DFT results

Within rev-vdW-DF2, the surface dissociation step H2(ad) → 2 H(ad) on iridium(211) with a pre-existing hydrogen coverage of 9.1 atoms per nm² (supercell area of 1.09 nm²) (remark: not checked against measurements) is found to have a ΔE_rxn (species adsorbed separately) of -0.81 eV.
the surface reaction SiH3CH3* → SiH2CH3* + H* on the (110) face of CsCl-type RuSi with mixed Ru–Si termination and 2.1 preadsorbed C(CH2)3 per nm² (0.97 nm² cell, tmm: trimethylenemethane) was studied in optB88-vdW//rev-vdW-DF2 (remark: not checked against measurements; it may split as it lands), where its ΔE_rxn (species adsorbed separately) equals -0.15 eV.
the dissociation of adsorbed CH2NH2 into adsorbed CHNH2 and H on the Al/Ru-terminated RuAl(110) surface was studied in RPBE//rev-vdW-DF2 (remark: not checked against measurements), where its ΔE_rxn (species adsorbed separately) equals -0.17 eV.
The reaction Si-C + H2S → Si-SH + H-C of one molecule with one Si-C bond in organosilicate glass (SiCOH) with 25% of the bridging O atoms replaced by CH2 (Si32C16O48H32 supercell) (at one 1.87 Å Si–C linkage selected for a low-energy saddle point, target Si bonded to 2 O and 2 C, leaving C to 2 H and 2 Si, with Si–C–X angles of 109°, 110° and 111°) was studied in r2SCAN on r2SCAN+rVV10 geometries (remark: the same calculation in r2SCAN+rVV10 missed its lab check on reaction energies; the glass is a bond-switching model), where its energy change on reaction, starting from the free gas and the gas-free glass (negative when favoured) equals 0.62 eV.
Within r2SCAN+rVV10//rev-vdW-DF2, the reaction Rh(CH2CHCH2)* → Rh* + CH2CHCH2* on Rh(100) (remark: this method puts whole depositions too far uphill) is found to have a ΔE_rxn (species adsorbed separately) of -0.12 eV.
Within HSE06-D3(BJ)//r2SCAN+rVV10 with a ωB97M-V cluster correction, the etch step (*Ge)(*Si)GeH2 + H(g) → (*Si)GeH3 + *Ge• (H• breaking the Ge-Ge back bond; once the site has reacted with 1 H2) on Si0.5Ge0.5(100)(2×1) with two H per dimer (one on each atom) (at a site with one Ge that starts bonded to H at 1.53, H at 1.54, Si at 2.39 and Ge at 2.43 Å, whose 2.43 Å bond breaks, 1.22 nm² cell) (remark: not checked against measurements; one random arrangement of the alloy) is found to have an energy of reaction (infinitely separated reactants to product) of -1.03 eV.
the reaction TiI4* + Si* → TiI3* + SiI* on Si/Ti-terminated C54-TiSi2(131) (axes a < b < c) was studied in r2SCAN+rVV10//rev-vdW-DF2 (remark: this method puts whole depositions too far uphill), where its ΔE_rxn (species adsorbed separately) equals -0.09 eV.
the elementary reaction ZrCl4(ads) + AlI2(ads) → AlClI2(ads) + ZrCl3(ads) on the Al-terminated (110) surface of ZrAl3 (D0_23) was studied in rev-vdW-DF2 (remark: this method puts whole depositions too far uphill), where its ΔE_rxn (species adsorbed separately) equals 0.55 eV.
SiCl3* → SiCl2* + Cl* on δ-Ni2Si(100) (b < a < c), Ni-terminated, 13.4 Si nm⁻² precoverage (supercell area of 1.05 nm²) was studied in RPBE//rev-vdW-DF2 (remark: not checked against measurements; the surface itself rearranges; the layer rearranges into a higher form than its reference, and a lower one may exist), where its ΔE_rxn (species adsorbed separately) equals -0.47 eV.
Within RPBE//rev-vdW-DF2, the reaction Ti(N(CH3)2)3(NH2)(Cp)* → Ti(N(CH3)2)3(Cp)* + NH2* on N/Ti-terminated TiN(100) (remark: this method puts whole depositions too far uphill) is found to have a ΔE_rxn (species adsorbed separately) of 0.18 eV.
Within optB88-vdW//rev-vdW-DF2, adsorbed HCHO → adsorbed CH2 + adsorbed O on Ru(0001) bearing 1.9 adsorbed chd per nm² (1.59 nm² cell, chd: 1,3-cyclohexadiene) (remark: not checked against measurements) is found to have a ΔE_rxn (species adsorbed separately) of -0.95 eV.
Within RPBE//rev-vdW-DF2, CH4(ad) → CH3(ad) + H(ad) on Al/Co-terminated CoAl(110) precovered with Al(CH3) at 6.6 × 10¹⁴ cm⁻² (supercell area of 0.91 nm²) (remark: not checked against measurements; the layer rearranges into a higher form than its reference, and a lower one may exist) is found to have a ΔE_rxn (species adsorbed separately) of 1.58 eV.
The etch step (*Si)2(*SiF)SiF + Br(g) → (*Si)2SiBrF + *SiF• (Br• breaking the Si-Si dimer bond) on mono-F-terminated Si(100)-(2×1) (one F bonded to each dimer atom) (1.18 nm² supercell) was studied in rev-vdW-DF2//r2SCAN+rVV10 (remark: not checked against measurements; without the halogen atom's spin-orbit coupling), where its product energy with respect to the separated reactants equals -1.67 eV.
Within rev-vdW-DF2, the reaction Sc(Cp)* → Sc(cyclo[CCHCHCHCH])* + H* on Al/Sc-terminated Al3Sc(111) precovered with 6.9 Sc per nm² (supercell area of 1.16 nm²) (remark: this method puts whole depositions too far uphill; the program warned about an electronic state) is found to have a ΔE_rxn (species adsorbed separately) of -0.86 eV.
Within rev-vdW-DF2, the reaction Al(EtCp)(CH3)* → Al(EtCp)* + CH3* on Al-terminated Ni2Al3(10-11) (remark: this method puts whole depositions too far uphill; an adsorbate's ring lies on the surface, and has nearly left its metal) is found to have a ΔE_rxn (species adsorbed separately) of -0.39 eV.
Within optB88-vdW//rev-vdW-DF2, CH3CH(CH3)NC(CH2)NC(CH3)CH3* → CH3CH(CH3)NC(CH2)NC(CH2)CH3* + H* on Al/Cu-terminated η2-CuAl(001) (axes b < c < a) (remark: not checked against measurements) is found to have a ΔE_rxn (species adsorbed separately) of -0.38 eV.